DFT results

Within r2SCAN, ZrNbCu [P4/nmm] is found to have a spin polarization of the current (negative for minority spin) of 0.00 %, a minimum directional plasma frequency of 3.52 eV, a largest principal plasma frequency of 5.71 eV, a resistivity scaling figure of merit ρ$_{0}$ × λ of 9.2 10⁻¹⁶ Ω m², a best-axis ρλ product of 7.3 10⁻¹⁶ Ω m² and a resistivity scaling figure of merit ρ$_{0}$ × λ (worst axis) of 19.0 10⁻¹⁶ Ω m².
Within r2SCAN, orthorhombic yttrium zirconium oxide Y$_{2}$ZrO$_{5}$ [Pnma, no. 62] is found to have a heat of formation of -3.82 eV atom⁻¹.
A (010)-oriented surface of orthorhombic lithium disilicate [Ccc2, no. 37] was studied in r2SCAN, where its E$_{surf}$ equals 0.49 J m-2.
Within r2SCAN, a (021)-oriented surface of orthorhombic lithium vanadium nitride LiVN$_{2}$ [Pna2$_{1}$, no. 33] (remark: may be polar) is found to have an E$_{surf}$ of 1.66 J m-2.
Within r2SCAN, monoclinic cobalt nickel hydride CoNi$_{4}$H [P2/m, no. 10] is found to have a G of 88 GPa and a Young's modulus of 232 GPa.
Ga2SiTe [I-42d] was studied in Boltzmann equation in r2SCAN+rVV10, where its Wigner coherence term as a fraction of the total lattice thermal conductivity at 300 K (r2SCAN, Boltzmann transport) equals 1.00 %, its κ$_{ph}$ anisotropy ratio (max/min, 300 K, r2SCAN-BTE) equals 1.15, its lattice thermal conductivity along the least conductive direction at 300 K (BTE, r2SCAN) equals 11.13 W m⁻¹ K⁻¹, its average relative linewidth ⟨Γ/ω⟩ at 300 K from the r2SCAN phonon Boltzmann equation equals 0.60 % and its average κ$_{L}$ at 300 K (BTE, r2SCAN) equals 12.21 W m⁻¹ K⁻¹.
BeP2 [C2/c] was studied in HSE06, where its calculated min. direct gap equals 1.64 eV.
Within r2SCAN, hexagonal cerium iron phosphide Ce$_{2}$Fe$_{12}$P$_{7}$ [P$\bar{6}$, no. 174] is found to have a calculated density of 7.40 g/cm3, a decomposition energy (negative if stable) of 38 meV atom⁻¹, a cohesive energy of the solid of 4.71 eV atom⁻¹ and a D(E$_{F}$) of 0.25 per eV per atom.
Within r2SCAN, rhombohedral scandium gallium oxide Sc$_{3}$GaO$_{6}$ [R$\bar{3}$, no. 148] is found to have a BTE-calculated LTC along the a axis at 300 K using r2SCAN of 13.08 W m⁻¹ K⁻¹, a lattice thermal conductivity along the b axis at 300 K (BTE, r2SCAN) of 13.08 W m⁻¹ K⁻¹, a lattice contribution to the c-axis thermal conductivity at 300 K from Boltzmann transport theory at the r2SCAN level of 12.03 W m⁻¹ K⁻¹, a mean free path above which phonons carry half of the heat at 300 K (Boltzmann transport, r²SCAN) of 63.5 nm, a direction-averaged phonon thermal conductivity of the isotopically pure crystal at 300 K from the Boltzmann transport equation with r2SCAN of 12.76 W m⁻¹ K⁻¹ and a four-phonon (4ph) share of scattering among the phonons responsible for heat transport at 300 K from the Peierls–Boltzmann equation in r2SCAN of 2.4 %.
A (10$\bar{1}$1)-oriented surface of rhombohedral intermetallic Tm$_{2}$Zn$_{17}$ [R$\bar{3}$m, no. 166] was studied in r2SCAN, where its E$_{surf}$ equals 1.26 J m-2.
In7AlAs8 [F-43m] was studied in r2SCAN+rVV10, where its minimum phonon wavenumber over q = 0 optical modes and cell-doubling modes (r²SCAN with a dispersion correction) equals 37 cm-1.
olivine-type calcium thiosilicate was studied in HSE06, where its calculated band gap equals 4.26 eV.
gahnite (zinc aluminate) was studied in DD-r2SCANH with spin-orbit coupling, where its lowest direct band-to-band transition energy minus band gap in DD-r2SCANH equals 0.00 eV.
spiroffite (Mn$_{2}$O$_{8}$Te$_{3}$) was studied in r2SCAN+U, where its largest atomic magnetic moment equals 4.17 μB, its saturation magnetization equals 0.00 T and its energetic preference for ferromagnetism over the lowest-lying alternative ordering equals -11 meV per magnetic atom.
hexagonal As$_{2}$Ni$_{7}$Sb [P6$_{3}$cm, no. 185] was studied in r2SCAN+rVV10, where its heat of formation equals -0.16 eV atom⁻¹.
Within r2SCAN, from the Fermi surface, Cr3Si-type Nb$_{3}$Rh is found to have a mean plasma frequency of 3.84 eV.